DFT results

Within r2SCAN meta-GGA, Al-doped m-ZrO2 (P21/c), 12.5 cat% Al, with 3.12% compensating O vacancies (lattice-matched to the polar phase's (001) plane under +2% biaxial strain, own minimum-energy orientation, cation disorder from a single Zr28Al4O62 SQS) (remark: not checked against measurements) is found to have a shortest axis of the pseudocubic unit cell of 5.099 angstrom, a median of the three pseudocubic lattice parameters of 5.138 angstrom and a maximum pseudocubic lattice parameter of 5.372 angstrom.

Within r²SCAN+rVV10, the reaction Al-O + H2 → Al-H + H-O of one molecule with one Al-O bond in amorphous-phase HfAl2O5 (min. found across such bonds) (remark: barely checked against measurements; a learned potential made the glass; probably about 0.2 eV too low, to judge by coupled cluster on molecules; the search is unsure in glasses with a metal; includes a lasting rearrangement of the glass) is found to have a TS energy (relative to the isolated molecule and bare glass) of 0.72 eV.